Computed values

We ran MACE-MPA-0 (machine-learned potential) on V₈Au [I4/mmm, no. 139] and found that its shear modulus (VRH average) is 49.54 GPa, its aggregate Young's modulus Y (VRH) is 135.3 GPa, its elastic stiffness coefficient c11 is 244.6 GPa, its elastic stiffness coefficient c12 is 129.4 GPa, its elastic stiffness coefficient c13 is 129.0 GPa and its elastic stiffness coefficient c33 is 251.6 GPa. We ran PBEsol on a Hg dopant on an Au site in Ni₄AuIn [F4̄3m, no. 216] (1 of 4 replaced) (remark: not the ground state; doubtful) and found that its D(E) averaged from about 0.4 eV below to about 0.4 eV above E_F is 1.063 states/eV per atom. We ran PBEsol on Sc₂InS [R3m, no. 160] and found that its volume is 20 A^3/atom. When a neutral missing Ba atom (14-fold site) in Ba₅Pt₂In [Fmmm, no. 69] (32 atoms/cell) is calculated with HSE06, the D(E) averaged from about 0.4 eV below to about 0.4 eV above E_F is 0.572 states/eV per atom. When the (112̄0) YIr₂O₆ surface [P3̄1m, no. 162] (d_slab = 7.8 Å) is calculated with PBEsol (remark: not the ground state), the D(E) averaged from about 0.2 eV below to about 0.2 eV above E_F is 0.508 states/eV per atom and the spin polarisation of the electronic states near the Fermi level is 1.26 %. We ran optB88-vdW on Ca₃Ag₂Ge₄ [C2/m, no. 12] (remark: doubtful: the result may owe much to the strain of another method's geometry) and found that its D(E) averaged from about 0.4 eV below to about 0.4 eV above E_F is 0.372 states/eV per atom. We ran SOGGA on ScPd₅Zn₄ [P4/mmm, no. 123] (remark: doubtful: it includes the strain energy of another functional's geometry) and found that its formation enthalpy is -0.6 eV/atom. When the (110) surface of Pd5CuIn4 [P4/mmm] (4.5 Å film) is calculated with r2SCAN, the D(E) averaged from about 0.2 eV below to about 0.2 eV above E_F is 0.492 states/eV per atom. We ran r2SCAN on the (11-20) surface of BaPtZnIn [R3m] (9.0 Å film) and found that its surface energy γ is 0.7 J/m2. We ran vdW-DF-C09 on an atomically thin sheet of Ga₂SeS [R3m, no. 160] (1 layer thick) and found that its calculated energy band gap is 2.4 eV. We ran PBEsol+DMFT on ScZr₃Rh₁₂ [P4/mmm, no. 123] and found that its largest persistent d-electron local moment in the paramagnet is 0.099 μB and its highest instantaneous on-site magnetic moment of the d electrons is 1.253 μB. When a Bi dopant on a Hf site in NaCl-type HfC (1 of 16 replaced) is calculated with r2SCAN+SOC, the substitution energy is 8.8 eV. We ran PET-OMAD-S (machine-learned potential) on AlGa₇B₁₆ [P6/mmm, no. 191] and found that its formation enthalpy is 0.3 eV/atom. When a Ta dopant on a Zr site in Zr₂Co₃Si₄ [P2₁/c, no. 14] (1 of 8 replaced) is calculated with r2SCAN, the D(E) averaged from about 0.4 eV below to about 0.4 eV above E_F is 0.491 states/eV per atom. We ran WC on Y₃Zn₂Ga [P4/mmm, no. 123] (remark: doubtful: it includes the strain energy of another functional's geometry) and found that its formation enthalpy is -0.4 eV/atom. We ran TASK on an atomically thin sheet of H₂P₂ZrO₆ [P3̄, no. 147] (number of layers: 2) and found that its effective mass of electrons is 1.27 m_0.